Formula; Case; Theory; Remark; Result
AlN(101̄0) with 1 ML of NH₂ on Al and 1 ML of H on N (1 ML = one per top-layer atom of that element); "Cl atom (in AlClH2N; bonded to Al; accepting 2 H bonds from N) of the adsorbed product of the step N-AlMeCl* + NH3 → N-AlCl(NH2)* + CH4 (earlier: AlMe2Cl monomer binds at N-H and loses Me as CH4), surface coverage 1.08 nm⁻²"; r2SCAN ΔSCF on r2SCAN+rVV10 geometries; "its lab check passed, but had no case like this; the product may have lower forms"; BE(Cl 2p3/2) relative to E_vac of the surface prior to adsorption (single-line experimental calibration) 203.37 eV
Si0.5Ge0.5(100), with OH on each dimer's Si and H on its Ge, on alternate sides of the row; "Cl atom (in Cl3Hf; bonded to Hf; accepting an H bond from O; one of 3 alike) of the adsorbed product of the step O-H* + HfCl4 → O-HfCl3* + HCl, coverage 0.82 per nm²"; HSE06 ΔSCF on r2SCAN+rVV10 geometries; "its lab check passed, but had no case like this; one random arrangement of the alloy; the product may have lower forms"; BE(Cl 2p3/2) relative to E_vac of the surface prior to adsorption (single-line experimental calibration) 204.50 eV
uncovered (111) face of copper; Cl atom (bonded to Hf, and to Cu of the surface) of intact adsorbed HfCp2Cl2, surface coverage 1.14 nm⁻²; RPBE ΔSCF on r2SCAN+rVV10 geometries; its lab check passed, but had no case like this; binding energy E_b of the chlorine 2p3/2 level with respect to the Fermi energy after calibration to one experimental line 198.92 eV
hydroxylated monoclinic HfO2(-111), with 2.3 terminal OH and 2.3 bridging OH per nm²; "Cl atom (in C3H7Cl2Si; bonded to Si; accepting an H bond from O) of reacted Si(nPr)Cl3 (split into C3H7Cl2Si (on Hf and O) and Cl (on Hf)), coverage 0.76 per nm²"; PBEsol ΔSCF on r2SCAN+rVV10 geometries; "its lab check passed, but had no case like this; other products may be lower"; BE(Cl 2p3/2) relative to E_vac of the surface prior to adsorption (single-line experimental calibration) 205.07 eV
Ir(111)-(2×2)-O (θ = 1/4, fcc sites); "Cl atom (bonded to W; Cl-W 2.26 Å; one of 2 alike) of intact adsorbed WCl5, surface coverage 0.98 nm⁻²"; r2SCAN ΔSCF on r2SCAN+rVV10 geometries; "its lab check passed, but had no case like this; a bond of the surface opens"; binding energy E_b of the chlorine 2p3/2 level with respect to the Fermi energy after calibration to one experimental line 198.05 eV
Si(100)-(2×1) with two Cl atoms per dimer, one at each end; "surface Cl atom (bonded to Ga of the adsorbate; 2.6 Å above the adsorbate-free surface's top heavy atom) beside reacted GaMe3 (split into C2H6ClGa (with Cl from the slab, with no bond to the surface) and CH3 (on Si)), surface coverage 0.85 nm⁻²"; HSE06 ΔSCF on r2SCAN+rVV10 geometries; "its lab check passed, but had no case like this; other products may be lower"; BE(Cl 2p3/2) relative to E_vac of the surface prior to adsorption (single-line experimental calibration) 203.82 eV
Mo(110) with half a monolayer of O adsorbed at three-fold hollows in a (2×1) pattern; Cl atom (bonded to 3 Mo of the surface) of reacted AlCl3 (split into AlCl2 (on O) and Cl (on Mo)), surface coverage 0.89 nm⁻²; PBEsol ΔSCF on r2SCAN+rVV10 geometries; "its lab check passed, but had no case like this; other products may be lower"; binding energy E_b of the chlorine 2p3/2 level with respect to the Fermi energy after calibration to one experimental line 199.09 eV
hydroxylated α-Al₂O₃(0001) termination with 15.3 μ-OH/nm²; "Cl atom (bonded to Si; accepting 2 H bonds from O; one of 2 alike) of intact adsorbed SiH2Cl2, surface coverage 0.73 nm⁻²"; HSE06 ΔSCF on r2SCAN+rVV10 geometries; "its lab check passed, but had no case like this; a bond of the surface opens"; BE(Cl 2p3/2) relative to E_vac of the surface prior to adsorption (single-line experimental calibration) 202.76 eV
bare, unpassivated (110) RuAl; "Cl atom (in CH3AlCl; bonded to Al, and to Ru of the surface) of reacted AlMeCl2 (split into CH3AlCl (on Ru) and Cl (on Al and Ru)), surface coverage 1.00 nm⁻²"; r2SCAN ΔSCF on r2SCAN+rVV10 geometries; "its lab check passed, but had no case like this; other products may be lower"; binding energy E_b of the chlorine 2p3/2 level with respect to the Fermi energy after calibration to one experimental line 198.67 eV
Si₃N₄(101̄0) (β phase, NH₂: 4.5 nm⁻², NH: 4.5 nm⁻²); "Cl atom (no bond to the surface; accepting 3 H bonds from N) of reacted HCl (split into Cl (with no bond to the surface) and H (on N)), surface coverage 0.76 nm⁻²"; HSE06 ΔSCF on r2SCAN+rVV10 geometries; "its lab check passed, but had no case like this; other products may be lower"; BE(Cl 2p3/2) relative to E_vac of the surface prior to adsorption (single-line experimental calibration) 201.32 eV
CH₃-terminated amorphous SiO₂ (4.1 Si-CH₃ nm⁻²); Cl atom (bonded to Si of the surface) of reacted ZrCl4 (split into Cl3Zr (on O) and Cl (on Si)), surface coverage 0.69 nm⁻²; HSE06 ΔSCF on r2SCAN+rVV10 geometries; "its lab check passed, but had no case like this; one small patch, and a learned potential made the glass; other products may be lower"; BE(Cl 2p3/2) relative to E_vac of the surface prior to adsorption (single-line experimental calibration) 204.69 eV
O-precovered Ru(0001) (0.25 ML, hcp sites, 2×2); "Cl atom (in Cl4Mo; bonded to Mo, and to Ru of the surface; one of 3 alike) of reacted MoCl5 (split into Cl4Mo (on Ru) and Cl (on Ru)), surface coverage 0.99 nm⁻²"; r2SCAN ΔSCF on r2SCAN+rVV10 geometries; "its lab check passed, but had no case like this; other products may be lower"; binding energy E_b of the chlorine 2p3/2 level with respect to the Fermi energy after calibration to one experimental line 198.50 eV
bare NiSi(010), in the setting Pnma, whose b is the shortest axis; "Cl atom (in Cl3OW; bonded to W) of reacted WOCl4 (split into Cl3OW (on Ni and Si) and Cl (on Si)), coverage 0.89 per nm²"; RPBE ΔSCF on r2SCAN+rVV10 geometries; "its lab check passed, but had no case like this; the thin slab distorts; the surface is metastable, as it has a lower form; other products may be lower"; binding energy E_b of the chlorine 2p3/2 level with respect to the Fermi energy after calibration to one experimental line 198.53 eV
hydroxylated monoclinic ZrO₂(1̄11) surface (4.5 bridging OH/nm²); "Cl atom (in C3H7Cl2Si; bonded to Si, and to Zr of the surface; Cl-Si 2.25 Å, Cl-surface Zr 2.73 Å) of reacted Si(nPr)Cl3 (split into C3H7Cl2Si (on O and Zr) and Cl (on Zr)), surface coverage 0.75 nm⁻²"; PBEsol ΔSCF on r2SCAN+rVV10 geometries; "its lab check passed, but had no case like this; other products may be lower"; BE(Cl 2p3/2) relative to E_vac of the surface prior to adsorption (single-line experimental calibration) 203.89 eV
amorphous InGaZnO4 with 6.9 OH per nm²; Cl atom (bonded to Ga of the surface) of reacted SiH2Cl2 (split into ClH2Si (on O) and Cl (on Ga)), coverage 0.86 per nm²; HSE06 ΔSCF on r2SCAN+rVV10 geometries; "its lab check passed, but had no case like this; one small patch, and a learned potential made the glass; the surface is metastable, as it has a lower form; other products may be lower"; BE(Cl 2p3/2) relative to E_vac of the surface prior to adsorption (single-line experimental calibration) 203.54 eV
bare anatase TiO2(101); "Cl atom (bonded to Ti of the surface; one of 2 alike) of the adsorbed product of the step HfCl3* → HfCl2* + Cl* (earlier: HfCl4 dissociates at its bond to Cl), coverage 0.86 per nm²"; PBEsol ΔSCF on r2SCAN+rVV10 geometries; "its lab check passed, but had no case like this; the product may have lower forms"; BE(Cl 2p3/2) relative to E_vac of the surface prior to adsorption (single-line experimental calibration) 203.15 eV
bare, unpassivated (100) TiN; Cl atom (bonded to Ti of the surface) of reacted Si(nPr)Cl3 (split into C3H7Cl2Si (on Ti) and Cl (on Ti)), surface coverage 0.86 nm⁻²; RPBE ΔSCF on r2SCAN+rVV10 geometries; "its lab check passed, but had no case like this; other products may be lower"; binding energy E_b of the chlorine 2p3/2 level with respect to the Fermi energy after calibration to one experimental line 198.06 eV
uncovered (110) face of tungsten; "Cl atom (bonded to Si, and to W of the surface; one of 3 alike) of intact adsorbed SiHCl3, surface coverage 0.88 nm⁻²"; PBEsol ΔSCF on r2SCAN+rVV10 geometries; "its lab check passed, but had no case like this; at best metastable, as a reacted form is lower"; binding energy E_b of the chlorine 2p3/2 level with respect to the Fermi energy after calibration to one experimental line 200.70 eV
bare CoSi2(111), ending in a Si-Co-Si trilayer; Cl atom (bonded to Si and Co of the surface) of reacted WCl5 (split into Cl2W (on Co and Si), 2 × Cl (on Si) and Cl (on Co and Si)), coverage 0.91 per nm²; RPBE ΔSCF on r2SCAN+rVV10 geometries; "its lab check passed, but had no case like this; other products may be lower"; binding energy E_b of the chlorine 2p3/2 level with respect to the Fermi energy after calibration to one experimental line 198.65 eV
bare, unpassivated (110) NiAl; "Cl atom (in Cl3Si; bonded to Si, and to Al of the surface) of reacted SiCl4 (split into Cl3Si (on Al and Ni) and Cl (on Al and Ni)), surface coverage 1.08 nm⁻²"; PBEsol ΔSCF on r2SCAN+rVV10 geometries; "its lab check passed, but had no case like this; other products may be lower"; binding energy E_b of the chlorine 2p3/2 level with respect to the Fermi energy after calibration to one experimental line 199.20 eV